First-principles data

Q: What does EAM (force field) give for PdAu4 [I4/m]?
A: The volume is 16.5 Å3/atom.

Q: What does r2SCAN give for Ba2OSnSr [P4/mmm]?
A: The volume is 31.0 Å3/atom.

Q: What does HSE06 give for InGa3Se4 [Pm-3m]?
A: The volume is 21.8 Å3/atom.

Q: What does PBEsol give for CoHfIrZr [F-43m] (remark: not the ground state)?
A: The volume is 16.5 Å3/atom.

Q: What does SevenNet-0 (machine-learned potential) give for Sc4CNO2 [I4/mmm]?
A: The volume is 11.7 Å3/atom.

Task: estimate the PBEsol result for Co8Ir2NiPt [C2].
Answer: volume 11.5 Å3/atom

Task: estimate the MACE-MPA-0 (machine-learned potential) result for BiGaSbTi3Zr3 [P-6].
Answer: volume 20.3 Å3/atom

Q: What does PET-OMat-S (machine-learned potential) give for Ta2Ge [I4/mcm]?
A: The volume is 17.0 Å3/atom.